DFT results

[CCSD(T)//ωB97X-D3(BJ)] electron-impact ion-pair formation from gas-phase SiHClBr giving SiHCl⁺ and Br⁻ (remark: not checked against measurements): thermochemical threshold energy at 0 K = 8.49 eV
[r2SCAN-D4/SMD//B3LYP-D4 with no outer waters] aqueous conversion of [Ca(C2O4)(H2O)6] (dodecahedral, singlet, ligand bound by 2 carboxyl O) to [Ca(C2O4)(H2O)4] (octahedral, singlet, ligand bound by 2 carboxyl O), balanced by liquid water; ligand, in any protonation state: oxalate (remark: not checked against measurements): standard Gibbs energy change at 25 °C = 4.9 kJ/mol